DFT results

Within PBEsol+DMFT, Heusler NbCo<sub>2</sub>Al [#225] (under uniaxial strain of -1.5% in the [001] direction, other dimensions fixed) is found to have a largest lasting moment of a d shell in the paramagnet of 0.525 μB, a largest instantaneous moment of a d shell of 1.705 μB and a mass enhancement of the quasiparticles of 1.948.

MnB<sub>4</sub> [#58] (ε<sub>biax</sub> = +3% in the (100) plane) was studied in PBEsol+DMFT, where its largest lasting moment of a d shell in the paramagnet equals 0.520 μB, its largest instantaneous moment of a d shell equals 1.820 μB and its mass enhancement of the quasiparticles equals 2.166.

Within PBEsol+DMFT, Ti<sub>3</sub>CrN<sub>4</sub> [#166] is found to have a largest lasting moment of a d shell in the paramagnet of 1.826 μB and a largest instantaneous moment of a d shell of 2.394 μB.

Fe<sub>2</sub>PdPt<sub>6</sub> [#12] was studied in PBEsol+DMFT, where its largest lasting moment of a d shell in the paramagnet equals 2.800 μB and its largest instantaneous moment of a d shell equals 2.966 μB.

MnZn6 [Cmmm] was studied in PBEsol+DMFT, where its largest lasting moment of a d shell in the paramagnet equals 2.347 μB and its largest instantaneous moment of a d shell equals 2.772 μB.

cubic perovskite TlMnF<sub>3</sub> (+1% uniaxial strain parallel to [001]) was studied in PBEsol+DMFT, where its largest lasting moment of a d shell in the paramagnet equals 4.904 μB and its largest instantaneous moment of a d shell equals 4.913 μB.

SrCo<sub>2</sub>NiF<sub>8</sub> [#10] was studied in PBEsol+DMFT (remark: not the ground state), where its largest lasting moment of a d shell in the paramagnet equals 2.932 μB and its largest instantaneous moment of a d shell equals 2.943 μB.

Within PBEsol+DMFT, Mn<sub>2</sub>Au<sub>3</sub> [#139] is found to have a largest lasting moment of a d shell in the paramagnet of 3.905 μB and a largest instantaneous moment of a d shell of 3.988 μB.

Within PBEsol+DMFT, TaRuCoCu [#47] is found to have a largest lasting moment of a d shell in the paramagnet of 0.458 μB, a largest instantaneous moment of a d shell of 1.470 μB and a mass enhancement of the quasiparticles of 1.554.

Mn2Co3Si [Cmmm] (-3% biaxial strain in the (001) plane) was studied in PBEsol+DMFT, where its largest lasting moment of a d shell in the paramagnet equals 3.305 μB and its largest instantaneous moment of a d shell equals 3.515 μB.

NiCo<sub>6</sub>Al [#123] was studied in PBEsol+DMFT, where its largest lasting moment of a d shell in the paramagnet equals 0.721 μB, its largest instantaneous moment of a d shell equals 1.595 μB and its mass enhancement of the quasiparticles equals 2.030.

Mn3Co [P63/mmc] was studied in PBEsol+DMFT, where its largest lasting moment of a d shell in the paramagnet equals 0.346 μB, its largest instantaneous moment of a d shell equals 2.054 μB and its mass enhancement of the quasiparticles equals 1.483.

Within PBEsol+DMFT, V2Sn3S2Se8 [P3m1] is found to have a largest lasting moment of a d shell in the paramagnet of 1.276 μB, a largest instantaneous moment of a d shell of 2.060 μB and a mass enhancement of the quasiparticles of 2.152.

MnFeCo<sub>6</sub> [#139] was studied in PBEsol+DMFT, where its largest lasting moment of a d shell in the paramagnet equals 1.426 μB, its largest instantaneous moment of a d shell equals 2.492 μB and its mass enhancement of the quasiparticles equals 2.103.

Within PBEsol+DMFT, NbIrCuAl [#131] is found to have a largest lasting moment of a d shell in the paramagnet of 0.137 μB, a largest instantaneous moment of a d shell of 1.713 μB and a mass enhancement of the quasiparticles of 1.084.

Within PBEsol+DMFT, Cu<sub>7</sub>Fe [#139] is found to have a largest lasting moment of a d shell in the paramagnet of 2.381 μB and a largest instantaneous moment of a d shell of 2.580 μB.

Cr<sub>2</sub>OSBr<sub>2</sub> [#59] (under 1 GPa) was studied in PBEsol+DMFT, where its largest lasting moment of a d shell in the paramagnet equals 3.081 μB and its largest instantaneous moment of a d shell equals 3.260 μB.

MnGe [Pm-3m] (on the lattice of MnSi) was studied in PBEsol+DMFT, where its largest lasting moment of a d shell in the paramagnet equals 0.469 μB, its largest instantaneous moment of a d shell equals 1.892 μB and its mass enhancement of the quasiparticles equals 1.513.

CoNiInSb [#51] (ε<sub>biax</sub> = +3% in the (100) plane) was studied in PBEsol+DMFT, where its largest lasting moment of a d shell in the paramagnet equals 0.590 μB, its largest instantaneous moment of a d shell equals 1.478 μB and its mass enhancement of the quasiparticles equals 1.992.

Ca<sub>3</sub>Mn<sub>2</sub>CoRu<sub>3</sub>As<sub>6</sub> [#22] was studied in PBEsol+DMFT, where its largest lasting moment of a d shell in the paramagnet equals 1.944 μB, its largest instantaneous moment of a d shell equals 2.622 μB and its mass enhancement of the quasiparticles equals 3.118.

Within PBEsol+DMFT, HfTaNb [P3m1] is found to have a largest lasting moment of a d shell in the paramagnet of 0.145 μB, a largest instantaneous moment of a d shell of 1.741 μB and a mass enhancement of the quasiparticles of 1.055.

L21 MnFe<sub>2</sub>Si was studied in PBEsol+DMFT, where its largest lasting moment of a d shell in the paramagnet equals 2.698 μB and its largest instantaneous moment of a d shell equals 3.037 μB.

MoTe<sub>2</sub> [#187] was studied in PBEsol+DMFT, where its largest lasting moment of a d shell in the paramagnet equals 0.054 μB and its largest instantaneous moment of a d shell equals 1.787 μB.

Within PBEsol+DMFT, SrMnP [#129] (under 3 GPa) is found to have a largest lasting moment of a d shell in the paramagnet of 1.501 μB, a largest instantaneous moment of a d shell of 2.355 μB and a mass enhancement of the quasiparticles of 2.957.

Within PBEsol+DMFT, Al<sub>4</sub>ZrTiO<sub>10</sub> [#38] is found to have a largest lasting moment of a d shell in the paramagnet of 0.048 μB and a largest instantaneous moment of a d shell of 1.169 μB.

Within PBEsol+DMFT, FeBi<sub>2</sub>PbO<sub>6</sub> [#146] (R3 configuration, 29% heteroatomic pairs) is found to have a largest lasting moment of a d shell in the paramagnet of 4.582 μB and a largest instantaneous moment of a d shell of 4.627 μB.

MgRhCo<sub>2</sub>C [#123] was studied in PBEsol+DMFT, where its largest lasting moment of a d shell in the paramagnet equals 0.472 μB, its largest instantaneous moment of a d shell equals 1.461 μB and its mass enhancement of the quasiparticles equals 2.085.

Within PBEsol+DMFT, Co<sub>3</sub>Ti<sub>2</sub>Si [#164] is found to have a largest lasting moment of a d shell in the paramagnet of 0.536 μB, a largest instantaneous moment of a d shell of 1.596 μB and a mass enhancement of the quasiparticles of 1.687.

TaVS<sub>2</sub>Se<sub>2</sub> [#160] was studied in PBEsol+DMFT, where its largest lasting moment of a d shell in the paramagnet equals 0.578 μB, its largest instantaneous moment of a d shell equals 1.862 μB and its mass enhancement of the quasiparticles equals 1.333.

Mn<sub>2</sub>B [#140] (ε<sub>biax</sub> = -1.5% in the (001) plane) was studied in PBEsol+DMFT, where its largest lasting moment of a d shell in the paramagnet equals 0.366 μB, its largest instantaneous moment of a d shell equals 1.961 μB and its mass enhancement of the quasiparticles equals 1.456.

SmPd3B [Pm-3m] was studied in PBEsol+DMFT, where its largest lasting moment of a d shell in the paramagnet equals 0.018 μB, its largest instantaneous moment of a d shell equals 0.791 μB and its mass enhancement of the quasiparticles equals 1.023.

Within PBEsol+DMFT, Zr<sub>2</sub>Ta<sub>3</sub>Cr [#166] (-1.2% uniaxial strain parallel to [1-100]) is found to have a largest lasting moment of a d shell in the paramagnet of 0.640 μB, a largest instantaneous moment of a d shell of 2.047 μB and a mass enhancement of the quasiparticles of 1.157.